r2SCAN+rVV10 run on orthorhombic Ta2Si (tantalum silicide) [Pnma] finished: magnetization M = 0.00 μB/atom
r²SCAN run on schafarzikite-type NiSb2O4 finished: magnetization M = 0.00 μB/atom
r²SCAN run on monoclinic CaMnO2Cl [C2/m] finished: magnetization M = 0.00 μB/atom
r²SCAN run on Sr2LaCu4O8 [Cmmm] finished: magnetization M = 0.00 μB/atom
r²SCAN run on orthorhombic Ba2MnS3 (barium manganese sulfide) [Pnma] finished: magnetization M = 0.00 μB/atom
r²SCAN run on hexagonal Sc2BeSi3 (scandium beryllium silicide) [P6/mmm] finished: magnetization M = 0.00 μB/atom
r²SCAN run on monoclinic ZrTa5C5 (zirconium tantalum carbide) [C2/m] finished: magnetization M = 0.00 μB/atom
r²SCAN run on tetragonal Rh4ZnSi2 (rhodium zinc silicide) [I4/mmm] finished: magnetization M = 0.00 μB/atom